Calculated properties

According to PBEsol, C-site Cl (ClC) in rock-salt titanium monocarbide in Fm-3m, #225 (1 in 27) has an average DOS within approximately ±0.4 eV of the Fermi level of 0.201 states/eV per atom.
At the r²SCAN level, neutral Sn on the Co site (SnCo) in quaternary Heusler TiFeCoSn (32-atom cell) shows an average DOS within approximately ±0.4 eV of the Fermi level of 0.545 states/eV per atom, a spin polarization around the Fermi energy of 8.56 %, a net spin magnetic moment per cell of 13.15 μB and a maximum spin magnetic moment on a single atom of 1.499 μB.
At the PBEsol level, a neutral Ti vacancy defect (VTi) in intermetallic Ti2NbIn in P4/mmm, #123 (32-atom cell) shows an average DOS within approximately ±0.4 eV of the Fermi level of 1.078 states/eV per atom.
According to r²SCAN, ordered Ga0.5Al0.5Bi in R3m, #160 has an average DOS within approximately ±0.4 eV of the Fermi level of 0.062 states/eV per atom.
At the r²SCAN level, Au-site Cu (CuAu) in intermetallic Pd2AuZn in P4/mmm, #123 (1 in 8) shows an average DOS within approximately ±0.4 eV of the Fermi level of 0.247 states/eV per atom.
At the BEEF-vdW level, I substituting for Te (site 3 of 4) in Mo3VS4Te4 in Pm (1 in 8) shows an average DOS within approximately ±0.4 eV of the Fermi level of 0.445 states/eV per atom.
At the r²SCAN level, Mg-site Pb (PbMg) in intermetallic MgRu2Al3 in P4/mmm, #123 (1 in 9) shows an average DOS within approximately ±0.4 eV of the Fermi level of 0.235 states/eV per atom.
At the BEEF-vdW level, a neutral Ge vacancy (4-fold site) in Ru3Ge7 in Im-3m (40-atom cell) shows an average DOS within approximately ±0.4 eV of the Fermi level of 0.479 states/eV per atom.
According to optB88-vdW, Y substituting for Ta in TaB2 in P-3m1 (1 in 18) has an average DOS within approximately ±0.4 eV of the Fermi level of 0.314 states/eV per atom.
At the PBEsol level, neutral O at an interstitial site (O_i) in intermetallic Co3NiAl4 in P4/mmm, #123 (32-atom cell) shows an average DOS within approximately ±0.4 eV of the Fermi level of 0.512 states/eV per atom, a net spin magnetic moment per cell of 0.000 μB and a maximum spin magnetic moment on a single atom of 0.000 μB.
At the PBEsol level, intermetallic Cu3Ru3Nb2 in P-3m1, #164 shows an average DOS within approximately ±0.4 eV of the Fermi level of 0.583 states/eV per atom.
At the PBEsol level, Ba-site K (KBa) in barium tantalum selenide (BaTaSe3) in P63/mmc, #194 (1 in 6) shows an average DOS within approximately ±0.4 eV of the Fermi level of 0.286 states/eV per atom.
At the LDA level, rock-salt indium(III) arsenide in Fm-3m, #225 shows an average DOS within approximately ±0.4 eV of the Fermi level of 0.485 states/eV per atom.
At the PBEsol level, Re substituting for Co in Heusler MnCo2Si in Fm-3m (1 in 16) shows an average DOS within approximately ±0.4 eV of the Fermi level of 0.418 states/eV per atom, a net spin magnetic moment per cell of 38 μB and a maximum spin magnetic moment on a single atom of 2.991 μB.
According to optPBE-vdW, TiTa2NbC4 in P4mm has an average DOS within approximately ±0.4 eV of the Fermi level of 0.330 states/eV per atom.
At the r2SCAN+D3(BJ) level, a neutral S vacancy defect (VS) (next to 3 Sn) in NbSn2S4Se2 in C2/m, #12 (27-atom cell) shows an average DOS within approximately ±0.4 eV of the Fermi level of 0.253 states/eV per atom.
At the PBEsol level, Au4Al in P213 shows an average DOS within approximately ±0.4 eV of the Fermi level of 0.270 states/eV per atom.
At the PBEsol level, Zr5NbC6 in C2/m shows an average DOS within approximately ±0.4 eV of the Fermi level of 0.209 states/eV per atom, a Voigt–Reuss–Hill shear modulus of 185.8 GPa, a Hill-averaged Young's modulus of 446.9 GPa, a Hill-averaged Poisson ratio of 0.203, a longitudinal sound speed in the polycrystalline material of 8.477 km s⁻¹ and a polycrystalline shear wave velocity of 5.176 km s⁻¹.
According to optB86b-vdW, neutral interstitial Ni (Ni_i) in intermetallic Y4Ni3Bi8 in P-4m2, #115 (30-atom cell) has an average DOS within approximately ±0.4 eV of the Fermi level of 0.579 states/eV per atom.
At the rVV10 level, W3ZrS6Te2 in Imm2, #44 shows an average DOS within approximately ±0.4 eV of the Fermi level of 0.440 states/eV per atom.
At the PBEsol level, titanium vanadium carbide (Ti2VC) in P63/mmc, #194 (remark: doubtful: the cell's symmetry or starting geometry may have kept it from a lower structure) shows an average DOS within approximately ±0.4 eV of the Fermi level of 1.002 states/eV per atom.
At the HSE06 level, neutral H at an interstitial site (H_i) in intermetallic Zr5Cu3 in P4/mmm, #123 (32-atom cell) (remark: doubtful: the cells may differ in a second way, such as a distortion that only some of them made, so their differences needn't come from the stated change) shows an average DOS within approximately ±0.4 eV of the Fermi level of 0.604 states/eV per atom.
At the r²SCAN level, Al-site Fe (FeAl) (next to 1 Al and 4 Au) in barium gold aluminum silicide (Ba2Au2Al6Si3) in I4mm, #107 (1 in 12) shows an average DOS within approximately ±0.4 eV of the Fermi level of 0.349 states/eV per atom, a spin polarization around the Fermi energy of -5.56 %, a net spin magnetic moment per cell of 3.207 μB and a maximum spin magnetic moment on a single atom of 3.292 μB.
According to vdW-DF3-opt1, intermetallic Sr3Pt in P6322, #182 (remark: doubtful: the average over energy may be far from the value at the Fermi level itself, and can even change the other way) has an average DOS within approximately ±0.4 eV of the Fermi level of 0.615 states/eV per atom.